First-principles data

According to TM, CaRhF6 (R-3m, #166) (remark: doubtful: it includes the strain energy of another functional's geometry) has a ΔE_f of -2.45 eV/atom.
At the r2SCAN level, Ta5Pb2C3 (R-3m) shows a ΔE_f of -0.31 eV/atom.
At the SCAN level, Hf2Ti2S5Se3 (Pm) (remark: doubtful: it includes the strain energy of another functional's geometry) shows a ΔE_f of -1.53 eV/atom.
At the RPA@r2SCAN level, Sr3SiS (Pm-3m, #221) shows a ΔE_f of -0.91 eV/atom.
At the PET-OMat-S (machine-learned potential) level, CoPt6In (P4/mmm) (remark: not the ground state) shows a ΔE_f of -0.20 eV/atom.
According to SCAN+rVV10, In3B3N4As2 (Amm2, #38) has a ΔE_f of -0.02 eV/atom.
At the SevenNet-l3i5 (machine-learned potential) level, Ga2S2Te (Immm, #71) shows a ΔE_f of -0.35 eV/atom.
At the RPA@r2SCAN level, CaLaIn4 (F-43m) shows a ΔE_f of -0.42 eV/atom.